Calculated properties

Y2MnCo3 (R-3m) was studied in DFT (LDA), where its density of states within about 0.2 eV of the Fermi level equals 1.019 states/eV per atom, its spin polarisation near the Fermi level equals 6.43 % and its largest spin moment on one atom equals 1.814 μB. Within PBEsol+SOC, MnCo4Al2In (Pmmm, orthorhombic) is found to have a density of states within about 0.2 eV of the Fermi level of 0.594 states/eV per atom, a largest spin moment on one atom of 2.928 μB and a largest orbital moment on one atom, in size of 0.022 μB. Within DFT-r2SCAN, CuAgP2O4 (P1, triclinic) is found to have a density of 4.170 g/cm³, a mean distance to the nearest neighbour of 1.674 Å, a lattice constant a of 4.312 Å, a lattice constant b of 5.072 Å, a lattice constant c of 6.391 Å and a mean distance from the P site to its 3 nearest neighbours of 1.595 Å. Within DFT-PBEsol, scheelite SrWO4 (I41/a) (-3% uniaxial strain along [110]) is found to have a volume of 14.3 Å³ per atom. Within rev-vdW-DF2, ordered Sc0.75In0.25N (C2/c, monoclinic) ((001) plane strained biaxially by +3%) is found to have a mean electron effective mass of 0.43 electron masses. Within RS-DDH, K2PdS2 (Cmc21, orthorhombic) is found to have a computed smallest direct gap of 3.012 eV. Within r²SCAN0, Ga4GeO4 (Cmc21, orthorhombic) is found to have a computed smallest direct gap of 3.852 eV. CdTaNi2 (P4/mmm, tetragonal) was studied in MS2, where its computed band gap equals 0.00 eV. ordered In0.5Ga0.5Al2BiSb2 (Cm, monoclinic) was studied in PET-OMAD-S (machine-learned potential) (remark: without LO-TO splitting), where its highest zone-center phonon frequency equals 313 cm⁻¹. C6H4BrNO3 (P21/c, monoclinic) (at 2 gigapascals) was studied in rVV10, where its mean electron effective mass equals 1.59 electron masses. BaTiRuO6 (P-31m, trigonal) was studied in SevenNet-0 (machine-learned potential), where its formation energy equals -2.06 eV per atom. MnIr2Al3 (P4/mmm, tetragonal) ((110) plane strained biaxially by -1.2%) was studied in vdW-DF-cx, where its net magnetic moment equals 0.26 μB per atom. Within DFT-r2SCAN, BaFe2SnO6 (P4/mmm) is found to have a net magnetic moment of 0.78 μB per atom. Within r²SCAN+rVV10, Sr2Pt3AuSn4 (P-4m2) (remark: doubtful) is found to have a density of states within about 0.2 eV of the Fermi level of 0.384 states/eV per atom. gamma-Ba4Ta2O9 (P63/m, hexagonal) (under uniaxial strain of -1.2% in the [1-100] direction) was studied in DFT-HSE06, where its computed band gap equals 5.63 eV. Within DFT (LDA), TaOsAgO6 (P312) (-1% biaxial strain in the (0001) plane) is found to have a net magnetic moment of 0.14 μB per atom. Within DFT-r2SCAN, ordered CuTlSi0.5Ge0.5Se4 (C2, monoclinic) (in the Cu2In2SiGeSe8 lattice) is found to have a hole mass (harmonic mean over directions) of 0.249 m_e. Within DFT-HSE06, Hf3B2 (P4/mbm, tetragonal) is found to have a bulk modulus of 166 GPa. Within DFT-PBEsol, ordered Sn1.5Si1.5C4 (R3m, rhombohedral) is found to have a volume of 12.1 Å³ per atom. Sn3SiC (Cm) was studied in MS-B86bl, where its computed band gap equals 0.00 eV. Within DFT-PBEsol, TiRhPtZn (I-4m2, tetragonal) is found to have a density of 12.07 g/cm³, a mean distance to the nearest neighbour of 2.642 Å, a lattice constant a of 4.426 Å, a lattice constant c of 5.775 Å and a mean distance from the Rh site to its 8 nearest neighbours of 2.642 Å. Within AM05, LaInS2 (R-3m, rhombohedral) (at 1 gigapascals) is found to have a computed smallest direct gap of 1.931 eV. Sc4InC2Pb (P-6m2, hexagonal) was studied in DFT-r2SCAN, where its formation energy equals -0.77 eV per atom. HfTa4C4P (I4/mmm, tetragonal) was studied in DFT (LDA), where its density of states within about 0.2 eV of the Fermi level equals 0.340 states/eV per atom.